When V3Mn6Zn2Cd (No. 65) is calculated with r2SCAN meta-GGA (remark: doubtful), the avg. distance from Cd to its 14 NNs is 2.895 angstrom.